Calculated properties

AlN (aluminium nitride) in #186, ordered substitutional alloy with S occupying 1/8 of the N sites, hexagonal wurtzite, P3m1-symmetric Al8N7S cell with no net charge, shear deformation in the (10-10)[-12-10] system, otherwise stress-free | r²SCAN (remark: run without spin, though a magnetic state lies lower at the highest stress) | deformation energy (21% strain in shear) 158.2 meV/atom | deformation energy (22.8% strain in shear) 180.7 meV/atom | deformation energy (24.5% strain in shear) 203.3 meV/atom | deformation energy (28% strain in shear) 246.7 meV/atom